## a-C-Si-N (17 at.% Si and 5 at.% N, balance C, density 2.451 g/cm³)
r2SCAN+rVV10 results
remark: a learned potential made the glass
Young's modulus: 232 GPa
mean coordination number: 3.29
bond length averaged over all bonds: 1.619 Å
formation energy per atom: 0.461 eV per atom
pressure: 0.042 GPa

## a-Zn0.52Ga0.28W0.2O1.54
r2SCAN with HSE06's shift results
remark: a learned potential made the glass
index of refraction at 633 nm: 1.953

## Co0.44Fe0.37B0.19 metallic glass
r2SCAN results
remark: a learned potential made the glass
dens.: 7.895 g/cc
mean coordination number: 12.3
bond length averaged over all bonds: 2.446 Å
formation energy per atom: 0.0147 eV per atom

## a-Te0.5Se0.45P0.05
r2SCAN with HSE06's shift results
remark: a learned potential made the glass; this method failed a lab check: Tauc gap, between like materials
calculated optical band gap Eg from the Tauc plot: 0.556 eV

## a-Si0.6B0.25P0.15O1.95
r2SCAN with HSE06's shift results
remark: a learned potential made the glass
calculated optical band gap Eg from the Tauc plot: 7.95 eV
index of refraction at 633 nm: 1.482

## a-Si0.54K0.3B0.16O1.47
r2SCAN results
remark: a learned potential made the glass
low-frequency dielectric constant: 6.01

## a-Se0.6Ga0.25Ge0.1Te0.05
r2SCAN with HSE06's shift results
remark: a learned potential made the glass
index of refraction at 1550 nm: 2.542

## a-H0.48C0.26Si0.16O0.1 (density 2.083 g/cm³)
r2SCAN with HSE06's shift results
remark: a learned potential made the glass; this method failed a lab check: refractive index
index of refraction at 633 nm: 1.900

## amorphous Si57K30B13 oxide
r2SCAN+rVV10 results
remark: a learned potential made the glass
bond length averaged over all bonds: 2.130 Å
formation energy per atom: -2.78 eV per atom

## a-Hf0.51Ga0.27Zr0.15Ta0.07O1.9
r2SCAN results
remark: a learned potential made the glass
low-frequency dielectric constant: 16.6

## a-Si0.58Na0.22Al0.2O1.57
r2SCAN results
remark: a learned potential made the glass
low-frequency dielectric constant: 5.55

## a-Al0.405Mg0.36Si0.235O1.44
r2SCAN results
remark: a learned potential made the glass
calculated Eg including tail states: 4.13 eV

## a-In0.5Ge0.3W0.2O1.95
r2SCAN+rVV10 results
remark: a learned potential made the glass
dens.: 6.237 g/cc
Young's modulus: 80.8 GPa
average number of nearest neighbors per cation: 5.29
bond length averaged over all bonds: 2.005 Å
formation energy per atom: -1.91 eV per atom

## amorphous Hf58Zr36Si6 oxynitride with 50% N
r2SCAN results
remark: a learned potential made the glass
low-frequency dielectric constant: 24.7

## amorphous Si22Sb12Se39Te27
r2SCAN+rVV10 results
remark: a learned potential made the glass
dens.: 4.272 g/cc
Young's modulus: 14.7 GPa
mean coordination number: 2.58
bond length averaged over all bonds: 2.489 Å
formation energy per atom: -0.206 eV per atom

## amorphous Co78B22
r2SCAN results
remark: a learned potential made the glass
dens.: 8.320 g/cc
mean coordination number: 12.2
bond length averaged over all bonds: 2.394 Å
formation energy per atom: 0.0293 eV per atom

## amorphous silicon aluminum calcium oxynitride (Al/(Si+Al+Ca) = 0.36, Ca/(Si+Al+Ca) = 0.14, N/(N+O) = 0.3)
r2SCAN with HSE06's shift results
remark: a learned potential made the glass
calculated optical band gap Eg from the Tauc plot: 5.44 eV
index of refraction at 633 nm: 1.738

## a-Ti0.47La0.33Hf0.2O1.84
r2SCAN results
remark: a learned potential made the glass
low-frequency dielectric constant: 23.9

## amorphous silicon aluminum oxynitride (Al/(Si+Al) = 0.11, N/(N+O) = 0.56)
r2SCAN with HSE06's shift results
remark: a learned potential made the glass
calculated optical band gap Eg from the Tauc plot: 5.00 eV
index of refraction at 633 nm: 1.821

## amorphous Ta50Ti30La20 oxide
r2SCAN with HSE06's shift results
remark: a learned potential made the glass
calculated optical band gap Eg from the Tauc plot: 4.29 eV
index of refraction at 633 nm: 2.193

## a-Hf0.5Ti0.3Zr0.2O2
r2SCAN results
remark: a learned potential made the glass
low-frequency dielectric constant: 21.2

## amorphous Hf52Al48 oxynitride with 50% N
r2SCAN with HSE06's shift results
remark: a learned potential made the glass
calculated optical band gap Eg from the Tauc plot: 3.68 eV
index of refraction at 633 nm: 2.257

## amorphous silicon oxynitride (N/(N+O) = 0.95)
r2SCAN results
remark: a learned potential made the glass
low-frequency dielectric constant: 8.27

## a-Zn0.42Ge0.29W0.2Ga0.09O1.74
r2SCAN with HSE06's shift results
remark: a learned potential made the glass
calculated optical band gap Eg from the Tauc plot: 4.13 eV
index of refraction at 633 nm: 1.879

## a-Se0.89P0.11
r2SCAN results
remark: a learned potential made the glass
low-frequency dielectric constant: 9.11

## amorphous Co78P16Fe6
r2SCAN results
remark: a learned potential made the glass
dens.: 8.191 g/cc
mean coordination number: 12.2
bond length averaged over all bonds: 2.489 Å
formation energy per atom: -0.0654 eV per atom

## a-H0.37Si0.3N0.23O0.1 (density 2.432 g/cm³)
r2SCAN+rVV10 results
remark: a learned potential made the glass
Young's modulus: 106 GPa
bond length averaged over all bonds: 1.710 Å
formation energy per atom: -0.863 eV per atom
pressure: 6.8 GPa

## amorphous As25Ge15S60
HSE06 results
remark: a learned potential made the glass
calculated band gap excluding tail states: 2.96 eV

## Fe0.69Co0.14B0.11Mo0.06 metallic glass
r2SCAN results
remark: a learned potential made the glass
dens.: 7.859 g/cc
mean coordination number: 12.5
bond length averaged over all bonds: 2.532 Å
formation energy per atom: 0.0985 eV per atom

## amorphous Sb34Ge16S50
r2SCAN with HSE06's shift results
remark: a learned potential made the glass; this method failed a lab check: Tauc gap, between like materials
calculated optical band gap Eg from the Tauc plot: 1.14 eV

## a-Nb0.5La0.35Hf0.15O2.07
r2SCAN with HSE06's shift results
remark: a learned potential made the glass
calculated optical band gap Eg from the Tauc plot: 4.40 eV
index of refraction at 633 nm: 2.135

## a-La0.5Ta0.19Hf0.17Bi0.14O1.77
r2SCAN+rVV10 results
remark: a learned potential made the glass
dens.: 7.530 g/cc
Young's modulus: 82.9 GPa
average number of nearest neighbors per cation: 6.39
bond length averaged over all bonds: 2.314 Å
formation energy per atom: -3.33 eV per atom